Within HISS, a Va_Zn center in ZnSe (net magnetization 1 μB (q = +1), 0 μB (q = 0)) (remark: the same atoms are lower as another defect; this method missed its lab check) is found to have a (+/0) defect level above the top of the valence band of 0.24 eV and a (+/0) defect level below the bottom of the conduction band of 2.62 eV. Interstitial Ta in wurtzite GaN (P63mc) (net spin 1 μB at charge +4 and 0 μB at charge +3, in a metastable form at charge +4) was studied in r2SCAN meta-GGA (remark: the same atoms are lower as another defect; an unsure charge correction; this method missed its lab check), where its (4+/3+) defect level above the top of the valence band equals 0.23 eV and its (4+/3+) defect level below the bottom of the conduction band equals 2.14 eV. Within r2SCAN meta-GGA, the (B_Si–C_Si) defect complex in 3C-SiC (most favourable atomic arrangement for each defect charge) (remark: not checked against measurements) is found to have a (+/0) defect level above the top of the valence band of 0.06 eV, a d(E_T − E_V)/dp, +1/0 level of -5 meV/GPa and a rate of change with pressure of E_C − E_T for the (+1/0) level of 2 meV/GPa. Within G₀W₀@r²SCAN + r²SCAN relaxation energies, an Ar_i center in zinc-blende BN (remark: the carriers may be the host's own; a lower state may be missing; an unsure finite-size correction; the host's gap may be too narrow; not converged with the cell's size; not checked against measurements) is found to have a (2+/+) defect level above the top of the valence band of 2.99 eV.